Formula	Symmetry	System	expt.	Method	Result
CdI₂ (cadmium(II) iodide)	#166	-	CdI2 (α, hexagonal): density = 5.67 g/cm³ (303 K)	PBE+D3(BJ)	ρ 5.698 g/cm3; average nearest-neighbor distance 3.001 Å; unit cell dimension a 4.245 Å; c 20.52 Å; average of the 3 shortest interatomic distances from the I site 3.001 Å
InSbSe₃	#160	+1.5% biaxial strain in the (0001) plane	-	rVV10	reciprocal of the direction-averaged inverse hole effective mass 0.355 mₑ; strain-induced change in total energy 3.179 meV atom⁻¹; mean in-plane stress σ_∥ (positive = tensile) 1.221 GPa